Computed values

formula, symmetry, case, functional, result
Al₃P₂As, "P3m1, trigonal", -, DFT-PBEsol, length of lattice vector a 3.919 Å; c-axis lattice parameter 9.591 Å
ordered Si₀.₅Sn₀.₅(0001) slab, "R3̄m, rhombohedral", "slab thickness 20.6 Å, H-passivated", DFT-PBEsol, ionization potential 4.5 eV